When one HCl molecule in low-density a-SiO2 (passing through a ring of 10 Si and 10 O at one periodic cell's bottleneck, centred 2.72 Å from the nearest atom of the undisturbed structure, closest contact 2.35 Å between H of the gas and O of the glass) is calculated with rev-vdW-DF2 on r2SCAN+rVV10 geometries (remark: not checked against measurements; the glass is a bond-switching model), the percolation barrier for permeation through the glass, measured from the free gas is -0.08 eV and the energy barrier for diffusion along the easiest path through the glass (highest point minus lowest-energy site) is 0.30 eV.
When one H2O molecule in a-C:H with 36 at.% H (modeled as C96H54) (bottleneck site of one cell, centred 1.39 Å from the nearest atom of the original gas-free glass, encircled by 26 C ring atoms, nearest contact hydrogen to hydrogen at 1.83 Å) is calculated with rev-vdW-DF2 on r2SCAN+rVV10 geometries (remark: not checked against measurements; the glass is a bond-switching model; for the intact gas, which may also react with the glass), the percolation barrier for permeation through the glass, measured from the free gas is 1.68 eV and the energy barrier for diffusion along the easiest path through the glass (highest point minus lowest-energy site) is 2.07 eV.
We ran PBE0-D3(BJ) on r2SCAN+rVV10 geometries on one H2 molecule in hydrogenated amorphous silicon carbonitride (a-SiCN:H, 39 at.% H, Si36N22C28H54 cell) (diffusion bottleneck in a single cell, its center 2.11 Å from the closest atom of the guest-free glass, closest contact d(H···H) = 1.90 Å) (remark: not checked against measurements; the glass is a bond-switching model; what the saddle joins is unconfirmed; the top is approximate, as no saddle converged) and found that its percolation barrier for permeation through the glass, measured from the free gas is 0.02 eV and its energy barrier for diffusion along the easiest path through the glass (highest point minus lowest-energy site) is 0.14 eV.
When one CO2 molecule in amorphous porous organosilicate (SiCOH) with a 2:3 molar ratio of methyl groups to silicon (Si27C18O45H54 structural model) (bottleneck of one cell, d(center–nearest atom) = 2.68 Å in the unperturbed host, guest–host d_min = 2.72 Å for C···H) is calculated with r2SCAN+rVV10 (remark: not checked against measurements; the glass is a bond-switching model; a lower path may be missing), the percolation barrier for permeation through the glass, measured from the free gas is -0.21 eV, the energy barrier for diffusion along the easiest path through the glass (highest point minus lowest-energy site) is 0.24 eV and the zero-point vibrational energy correction to the permeation barrier height is 0.01 eV.
When one NH3 molecule in organosilicate glass (SiCOH) with one methyl group to each Si (modelled as Si22C22O33H66) (at one cell's bottleneck, centred 1.79 Å from the nearest atom of the undisturbed glass, closest contact H to H 2.21 Å) is calculated with rev-vdW-DF2 on r2SCAN+rVV10 geometries (remark: not checked against measurements; the glass is a bond-switching model; what the saddle joins is unconfirmed; the barrier is only a lower bound for its path; a lower path may be missing), the percolation barrier for permeation through the glass, measured from the free gas is 0.07 eV and the energy barrier for diffusion along the easiest path through the glass (highest point minus lowest-energy site) is 0.52 eV.
When one Ne atom in hydrogenated amorphous silicon carbonitride (a-SiCN:H, 21 at.% H, Si46N32C26H28 cell) (bottleneck ring of one model cell (8 Si, 4 C, 4 N), center-to-nearest-atom distance 1.64 Å in the undisturbed glass, minimum contact distance 1.97 Å (Ne···H)) is calculated with r2SCAN+rVV10 (remark: not checked against measurements; the glass is a bond-switching model; the top is approximate, as no saddle converged), the percolation barrier for permeation through the glass, measured from the free gas is 0.71 eV, the energy barrier for diffusion along the easiest path through the glass (highest point minus lowest-energy site) is 0.88 eV and the zero-point vibrational energy correction to the permeation barrier height is 0.03 eV.
When one Kr atom in hydrogenated amorphous silicon carbide (a-SiC:H, 42 at.% H, Si40C44H60 cell) (bottleneck of one cell, d(center–nearest atom) = 1.53 Å in the unperturbed host, guest–host d_min = 2.46 Å for Kr···H) is calculated with PBE0-D3(BJ) on r2SCAN+rVV10 geometries (remark: not checked against measurements; the glass is a bond-switching model), the percolation barrier for permeation through the glass, measured from the free gas is 1.51 eV and the energy barrier for diffusion along the easiest path through the glass (highest point minus lowest-energy site) is 1.61 eV.
We ran r2SCAN+rVV10 on one Xe atom in hydrogen-free a-SiOC containing 9 at.% carbon (Si42C10O64 cell) (passing through a ring of 9 Si and 9 O at one periodic cell's bottleneck, centred 2.46 Å from the nearest atom of the undisturbed structure, closest contact 2.73 Å between Xe of the gas and O of the glass) (remark: not checked against measurements; the glass is a bond-switching model) and found that its percolation barrier for permeation through the glass, measured from the free gas is 1.50 eV, its energy barrier for diffusion along the easiest path through the glass (highest point minus lowest-energy site) is 1.89 eV and its zero-point vibrational energy correction to the permeation barrier height is 0.02 eV.
We ran rev-vdW-DF2 on r2SCAN+rVV10 geometries on one CO2 molecule in amorphous SiOCN with 11 at.% H (Si40O40N18C10H14 model) (at one cell's bottleneck, in a ring of 8 Si, 1 C, 2 N and 5 O atoms, centred 2.17 Å from the nearest atom of the undisturbed glass, closest contact C to H 2.35 Å) (remark: not checked against measurements; the glass is a bond-switching model; for the intact gas, which may also react with the glass) and found that its percolation barrier for permeation through the glass, measured from the free gas is 0.11 eV and its energy barrier for diffusion along the easiest path through the glass (highest point minus lowest-energy site) is 0.52 eV.